formula	case	functional	remark	result
an adlayer of iPr-amd on Ni/Si-terminated NiSi(010) (axes b < a < c)	1.73 nm² cell, iPr-amd: N,N'-diisopropylacetamidinate	optB88-vdW//rev-vdW-DF2	not checked against measurements	mean formation energy per adsorbate (0.6 per nm², against CH4(g), NH3(g) and H2(g)) 4.27 eV; mean formation energy per adsorbate (1.2 per nm², against CH4(g), NH3(g) and H2(g)) 4.36 eV; mean formation energy per adsorbate (1.7 per nm², against CH4(g), NH3(g) and H2(g)) 4.65 eV
adlayer of EtCp on Si-terminated CoSi2(111)	1.12 nm² surface supercell	RPBE//rev-vdW-DF2	not checked against measurements; the surface itself rearranges; the thin slab's top layer has slid	mean formation energy per adsorbate (4.5 per nm², against CH4(g) and H2(g)) 9.23 eV
cyclopentadienyl on the Mo(321) surface	1.11 nm² surface supercell	r²SCAN+rVV10//rev-vdW-DF2	not checked against measurements; a forced packing, past saturation	mean formation energy per adsorbate (4.5 per nm², against CH4(g) and H2(g)) 4.95 eV; mean formation energy per adsorbate (5.4 per nm², against CH4(g) and H2(g)) 5.49 eV
adsorbed layer of Ti atoms on Si-terminated C54-TiSi2(111)	1.36 nm² surface supercell	rev-vdW-DF2	not checked against measurements	mean formation energy per adsorbate (0.7 per nm², against Ti(s)) -0.23 eV; mean formation energy per adsorbate (2.9 per nm², against Ti(s)) -0.21 eV; mean formation energy per adsorbate (17.6 per nm², against Ti(s)) -0.03 eV
CHC/γ-TiAl(110) (Al-terminated)	1.37 nm² surface supercell	optB88-vdW//rev-vdW-DF2	not checked against measurements; the surface itself rearranges; at best metastable in rev-vdW-DF2	mean formation energy per adsorbate (11.7 per nm², against CH4(g) and H2(g)) 3.02 eV
ethylcyclopentadienyl adsorbates on iridium (211)	1.09 nm² surface supercell	optB88-vdW//rev-vdW-DF2	not checked against measurements	mean formation energy per adsorbate (0.9 per nm², against CH4(g) and H2(g)) 4.16 eV; mean formation energy per adsorbate (1.8 per nm², against CH4(g) and H2(g)) 4.29 eV; mean formation energy per adsorbate (2.7 per nm², against CH4(g) and H2(g)) 4.54 eV
Si-terminated TaSi2(10-12) with an adlayer of SiF	1.53 nm² surface supercell	RPBE//rev-vdW-DF2	not checked against measurements; the surface itself rearranges; at best metastable in rev-vdW-DF2	mean formation energy per adsorbate (12.4 per nm², against HF(g), SiH4(g) and H2(g)) -0.69 eV
Al-terminated Al3Ti(110) with an adlayer of F atoms	1.4 nm² surface supercell	RPBE//rev-vdW-DF2	not checked against measurements	mean formation energy per adsorbate (0.7 per nm², against F2(g)) -3.94 eV
an adlayer of CN on Al-terminated RuAl(100)	1.07 nm² cell	r²SCAN+rVV10//rev-vdW-DF2	not checked against measurements; the surface itself rearranges	mean formation energy per adsorbate (9.3 per nm², against CH4(g), NH3(g) and H2(g)) 2.68 eV
an adlayer of CN on Co/Si-terminated CoSi(100)	1.17 nm² cell	r²SCAN+rVV10//rev-vdW-DF2	not checked against measurements; the surface itself rearranges; at best metastable in rev-vdW-DF2; may be far too high, as forms that rebuild the surface were set aside; the slab's lower magnetic state isn't used	mean formation energy per adsorbate (11.9 per nm², against CH4(g), NH3(g) and H2(g)) 3.30 eV
Si-terminated Mo5Si3(110) with an adlayer of SiH	1.01 nm² surface supercell	r²SCAN+rVV10//rev-vdW-DF2	not checked against measurements; at best metastable in rev-vdW-DF2	mean formation energy per adsorbate (17.9 per nm², against SiH4(g) and H2(g)) 0.27 eV
adlayer of Cp on Sc/Si-terminated ScSi(010) (axes c < a < b)	1.6 nm² surface supercell	rev-vdW-DF2	not checked against measurements; at best metastable in rev-vdW-DF2; a forced packing, past saturation	mean formation energy per adsorbate (6.9 per nm², against CH4(g) and H2(g)) 6.18 eV
O adlayer on δ-Ni2Si (100) with Ni termination, indexed with b < a < c	1.05 nm² surface supercell	rev-vdW-DF2	not checked against measurements; the surface itself rearranges; at best metastable in rev-vdW-DF2; may be far too high, as forms that rebuild the surface were set aside	mean formation energy per adsorbate (11.5 per nm², against O2(g)) -2.45 eV; mean formation energy per adsorbate (15.3 per nm², against O2(g)) -2.29 eV
an adlayer of NH on Hf/N-terminated HfN(100)	1.03 nm² cell	r²SCAN+rVV10//rev-vdW-DF2	not checked against measurements; the program warned about an electronic state	mean formation energy per adsorbate (1.0 per nm², against NH3(g) and H2(g)) -0.35 eV
adsorbed BH on the (111) surface of platinum	1.29 nm² surface supercell	r²SCAN+rVV10//rev-vdW-DF2	-	mean formation energy per adsorbate (14.8 per nm², against BH3(g) and H2(g)) -1.84 eV
CH3O adsorbate layer on the Si termination of hexagonal MoSi2(10-11)	1.07 nm² surface supercell	r²SCAN+rVV10//rev-vdW-DF2	not checked against measurements; the surface itself rearranges; at best metastable in rev-vdW-DF2	mean formation energy per adsorbate (9.4 per nm², against CH4(g), H2O(g) and H2(g)) 0.16 eV
MeC(NMe)2 adsorbate layer on Ru(0001)	1.02 nm² cell, Me-amd: N,N'-dimethylacetamidinate	rev-vdW-DF2	not checked against measurements; a forced packing, past saturation	mean formation energy per adsorbate (4.9 per nm², against CH4(g), NH3(g) and H2(g)) 4.25 eV; mean formation energy per adsorbate (5.9 per nm², against CH4(g), NH3(g) and H2(g)) 5.24 eV
an adlayer of NH on Rh(111)	1.01 nm² cell	rev-vdW-DF2	-	mean formation energy per adsorbate (15.9 per nm², against NH3(g) and H2(g)) 0.90 eV
SiH/IrSi(011), Si-terminated (axes b < a < c)	1.57 nm² surface supercell	RPBE//rev-vdW-DF2	not checked against measurements; at best metastable in rev-vdW-DF2	mean formation energy per adsorbate (5.1 per nm², against SiH4(g) and H2(g)) -0.84 eV; mean formation energy per adsorbate (10.2 per nm², against SiH4(g) and H2(g)) -0.30 eV
adsorbed CHC on the (0001) surface of cobalt	0.85 nm² surface supercell	r²SCAN+rVV10//rev-vdW-DF2	not checked against measurements; the surface itself rearranges; its magnetic state may differ from rev-vdW-DF2's	mean formation energy per adsorbate (9.4 per nm², against CH4(g) and H2(g)) 3.83 eV
H-adsorbed PtSi(011) (Si termination, axis order b < a < c)	1.58 nm² surface supercell	r²SCAN+rVV10//rev-vdW-DF2	not checked against measurements; the surface itself rearranges	mean formation energy per adsorbate (15.2 per nm², against H2(g)) -0.16 eV; mean formation energy per adsorbate (17.7 per nm², against H2(g)) -0.06 eV; mean formation energy per adsorbate (20.3 per nm², against H2(g)) 0.02 eV; mean formation energy per adsorbate (23.4 per nm², against H2(g)) 0.14 eV
adlayer of NiCp on Al/Ni-terminated NiAl(110)	1.64 nm² surface supercell	optB88-vdW//rev-vdW-DF2	not checked against measurements	mean formation energy per adsorbate (0.6 per nm², against Ni(s), CH4(g) and H2(g)) 4.95 eV; mean formation energy per adsorbate (1.2 per nm², against Ni(s), CH4(g) and H2(g)) 4.96 eV; mean formation energy per adsorbate (1.8 per nm², against Ni(s), CH4(g) and H2(g)) 4.97 eV; mean formation energy per adsorbate (2.4 per nm², against Ni(s), CH4(g) and H2(g)) 4.97 eV; mean formation energy per adsorbate (3.0 per nm², against Ni(s), CH4(g) and H2(g)) 5.10 eV; mean formation energy per adsorbate (3.7 per nm², against Ni(s), CH4(g) and H2(g)) 5.28 eV
RuSi(110) surface in the CsCl structure, terminated by Ru and Si together, with adsorbed C atoms	0.97 nm² surface supercell	RPBE//rev-vdW-DF2	not checked against measurements; the surface itself rearranges; lies above a mixture of thinner and denser layers in rev-vdW-DF2	mean formation energy per adsorbate (6.2 per nm², against CH4(g) and H2(g)) 3.05 eV; mean formation energy per adsorbate (8.2 per nm², against CH4(g) and H2(g)) 3.08 eV; mean formation energy per adsorbate (10.3 per nm², against CH4(g) and H2(g)) 3.07 eV; mean formation energy per adsorbate (12.3 per nm², against CH4(g) and H2(g)) 3.09 eV
Si-terminated Mo3Si(110) with an adlayer of (CH3)3CN	2.03 nm² surface supercell	r²SCAN+rVV10//rev-vdW-DF2	not checked against measurements; the surface itself rearranges; a forced packing, past saturation; may be far too high, as forms that rebuild the surface were set aside	mean formation energy per adsorbate (4.9 per nm², against CH4(g), NH3(g) and H2(g)) 3.80 eV